Simulation summary

Crystal & Symmetry & System & Method & Result \\
\hline
Zn2MgBeS4 & P-42m, tetragonal & (100) biaxial strain, ε = -1% & AM05 & energy relative to the unstrained cell 1.344 meV/atom; mean in-plane stress, positive in tension -0.972 GPa \\
GaBNP & P3m1, trigonal & (10-10) biaxial strain, ε = -3% & DFT-r2SCAN & energy relative to the unstrained cell 31.35 meV/atom; mean in-plane stress, positive in tension -14.67 GPa \\
AlGaB3N5 & R3m, rhombohedral & under biaxial strain of +1.5% in the (0001) plane, other dimensions fixed & DFT-r2SCAN & energy relative to the unstrained cell 7.103 meV/atom; mean in-plane stress, positive in tension 9.344 GPa \\
Cd2Cs2SPo2 & C2/m, monoclinic & uniaxial ε_[001] = +3%, ε⊥ = 0 & DFT-PBEsol & energy relative to the unstrained cell 2.151 meV/atom; uniaxial stress, positive in tension 0.596 GPa \\
GaAl2PSb2 & P3m1 & +1.2% biaxial strain in the (0001) plane & PET-OMAD-S (machine-learned potential) & energy relative to the unstrained cell 2.626 meV/atom; mean in-plane stress, positive in tension 1.324 GPa \\
InScS3 & P21/m, monoclinic & ε_[010] = +1.5%, uniaxial & PET-OMat-S+D3(BJ) (machine-learned potential) & energy relative to the unstrained cell 1.336 meV/atom; uniaxial stress, positive in tension 1.184 GPa \\
La4S2TeSeH4 & C2/m, monoclinic & (001) biaxial strain, ε = +0.8% & DFT-PBEsol & energy relative to the unstrained cell 1.262 meV/atom; mean in-plane stress, positive in tension 1.323 GPa \\
PbSnMg2S2Se2 & Cm, monoclinic & ε_[001] = +1%, uniaxial & PET-OMAD-S (machine-learned potential) & energy relative to the unstrained cell 0.396 meV/atom; uniaxial stress, positive in tension 0.581 GPa \\